Simulation summary

| crystal | symmetry | method | calculated VBM–CBM gap [eV] |
|---|---|---|---|
| Ca2AlNbO6 | P21/c | HSE | 5.10 |
| calcium nitride CaN$_2$ | I4/mmm | r²SCAN | 0.00 |